First-principles data

Si3As4 (space group I-42m); r2SCAN+rVV10; volume: 22 Å³ per atom